DFT results

orthorhombic ScZr<sub>2</sub>PdCu<sub>2</sub>Al<sub>3</sub> (Amm2) | AM05 | ΔE<sub>f</sub> -0.56 eV per atom